Computed values

crystal, symmetry, theory, result
Mn2Sc2O7, "Fd-3m, No. 227", r2SCAN+U, magnetic moment on the manganese atom 2.64 Bohr magnetons
Zr6C2N, "P-31m, No. 162", r²SCAN, magnetic moment on the zirconium atom 0.07 Bohr magnetons
KTl2VCl6, R-3, r2SCAN+U+rVV10, magnetic moment on the vanadium atom 1.75 Bohr magnetons
Rb4Ce3PuSe8, "R-3m, No. 166", r2SCAN+rVV10, magnetic moment on the plutonium atom 4.84 Bohr magnetons
MnPd4Sb, "C2/m, No. 12", r²SCAN, magnetic moment on the manganese atom 4.15 Bohr magnetons; magnetic moment on the antimony atom -0.05 Bohr magnetons
Rb2PuSe3, "C2/m, No. 12", r2SCAN+rVV10, magnetic moment on the plutonium atom 4.25 Bohr magnetons
Ta2NbFe8Ga, "P3m1, No. 156", r²SCAN, magnetic moment on the niobium atom -0.39 Bohr magnetons; magnetic moment on the gallium atom -0.07 Bohr magnetons
Na3Np2VSe6, "C2/m, No. 12", r²SCAN, magnetic moment on the neptunium atom 3.52 Bohr magnetons; magnetic moment on the vanadium atom 2.42 Bohr magnetons
K4LiPa3S8, "R-3m, No. 166", r2SCAN+rVV10, magnetic moment on the protactinium atom 1.01 Bohr magnetons
NaLiPuCl6, P-31c, r2SCAN+U, magnetic moment on the plutonium atom 3.86 Bohr magnetons
Sr5InGa2, "I4/mcm, No. 140", r²SCAN, magnetic moment on the indium atom -0.17 Bohr magnetons
VRuPt2, P4/mmm, r²SCAN, magnetic moment on the vanadium atom 1.12 Bohr magnetons; magnetic moment on the ruthenium atom -0.58 Bohr magnetons; magnetic moment on the platinum atom -0.09 Bohr magnetons
TiNbMnCo, "F-43m, No. 216", r²SCAN, magnetic moment on the titanium atom -0.13 Bohr magnetons; magnetic moment on the niobium atom -0.05 Bohr magnetons; magnetic moment on the manganese atom 0.18 Bohr magnetons; magnetic moment on the cobalt atom 1.39 Bohr magnetons
LaNb2Fe9, R-3m, r²SCAN, magnetic moment on the lanthanum atom -0.28 Bohr magnetons; magnetic moment on the niobium atom -0.89 Bohr magnetons
MnH2Se2, C2/m, r2SCAN+rVV10, magnetic moment on the manganese atom 3.22 Bohr magnetons; magnetic moment on the selenium atom -0.14 Bohr magnetons
Fe2Ir, C2/m, r²SCAN, magnetic moment on the iridium atom 0.65 Bohr magnetons
Na2LiPuI6, "R3, No. 146", r2SCAN+rVV10, magnetic moment on the plutonium atom 4.92 Bohr magnetons
Ag3FeO4, I-42m, r2SCAN+U, magnetic moment on the iron atom 3.44 Bohr magnetons; magnetic moment on the oxygen atom -0.09 Bohr magnetons
C30H30CoF6N6O2, "P-1, No. 2", r2SCAN+rVV10, magnetic moment on the cobalt atom 2.55 Bohr magnetons; magnetic moment on the oxygen atom 0.04 Bohr magnetons
C10H12Cl4MnN2, "P-1, No. 2", r2SCAN+rVV10, magnetic moment on the manganese atom 4.23 Bohr magnetons
K3PoS2, "P-62m, No. 189", r2SCAN+rVV10, magnetic moment on the polonium atom 0.06 Bohr magnetons
K2VBr2Cl4, "I4/m, No. 87", r2SCAN+U+rVV10, magnetic moment on the vanadium atom 0.98 Bohr magnetons
Rb2NiFeS4, "Fddd, No. 70", r2SCAN+rVV10, magnetic moment on the nickel atom -1.13 Bohr magnetons; magnetic moment on the iron atom 3.11 Bohr magnetons
La3CoZn2, "Pnma, No. 62", r²SCAN, magnetic moment on the cobalt atom 0.07 Bohr magnetons